At the r²SCAN level, the (100) surface of La4Sn2O in I4/mmm (9.6 Å film) shows a surface energy γ of 0.87 J m-2.

At the r²SCAN level, the neutral strontium vacancy (VSr) in Sr2Ru3O8 in #12 (26-atom cell) (remark: doubtful) shows an average nearest-neighbor outward relaxation at the defect site of 0.104 angstrom and a maximum displacement of a host atom from its unrelaxed position of 0.169 angstrom.